Simulation summary

Compound; Symmetry; System; Method; Remark; Result
orthorhombic Cu7Ag; Cmmm; Va(Cu)^{0} (site 3 of 3), cell size N_atoms = 32; HSE06; -; DOS within ~0.4 eV of EF 0.229 states/eV per atom
4H hexagonal Ag; -; Hf(Ag) (site 1 of 2), substituted fraction x = 1/36; PBEsol; -; DOS within ~0.4 eV of EF 0.316 states/eV per atom
cubic ZnSr4; Pm-3m; -; LDA; -; DOS within ~0.4 eV of EF 1.029 states/eV per atom
tetragonal InCu4Sr2Ge3; P-4m2; -; OFR2; -; DOS within ~0.4 eV of EF 0.434 states/eV per atom
IrPt7; Fm-3m; -; HISS; -; DOS within ~0.4 eV of EF 1.099 states/eV per atom
SnGe3Si10; R3m; Sb substituting for Ge (site 2 of 3), 1 in 9; BLYP; -; DOS within ~0.4 eV of EF 0.175 states/eV per atom
monoclinic InMg7; C2/m; Va(In)^{0}, cell size N_atoms = 32; HISS; -; DOS within ~0.4 eV of EF 0.362 states/eV per atom
Fe3PtNi4; Pmmm; -; PBEsol; -; "DOS within ~0.4 eV of EF 0.938 states/eV per atom; spin polarisation near the Fermi level -47.53 %; largest atomic spin magnetic moment 2.892 μ_B"
trigonal Ag2V3SbS6; P31m; Cl(S) (3-fold site), substituted fraction x = 1/18; optB88-vdW+U; -; DOS within ~0.4 eV of EF 0.530 states/eV per atom
monoclinic WNbS4; Cm; Ta(Nb) (site 1 of 2), substituted fraction x = 1/6; HSE06+D3(BJ); -; DOS within ~0.4 eV of EF 0.288 states/eV per atom
Sr2MgAu4Ge3; P-4m2; neutral Au vacancy (site 3 of 3), 30-atom cell; HSE03; -; DOS within ~0.4 eV of EF 0.373 states/eV per atom
triclinic Ga9Ag3Sr; P-1; Va(Ga)^{0} (site 5 of 5), cell size N_atoms = 26; OFR2; -; DOS within ~0.4 eV of EF 0.338 states/eV per atom
A15 W; -; -; LDA+SOC; -; DOS within ~0.4 eV of EF 0.453 states/eV per atom
trigonal Fe2RuBa3O9; P-3m1; Co(Fe), substituted fraction x = 1/4; HSE06; -; "DOS within ~0.4 eV of EF 0.082 states/eV per atom; spin polarisation near the Fermi level 92.07 %; net μ_spin per cell 23 μ_B; largest atomic spin magnetic moment 3.946 μ_B"
Pd3Au4Cu; C2/m; neutral Cu vacancy, 32-atom cell; r²SCAN; doubtful: the average over energy may be far from the value at the Fermi level itself, and can even change the other way; DOS within ~0.4 eV of EF 0.523 states/eV per atom
tetragonal In4SbSe3; I4/mmm; Va(In)^{0} (next to 2 Sb and 4 Se), cell size N_atoms = 32; r²SCAN; -; DOS within ~0.4 eV of EF 0.289 states/eV per atom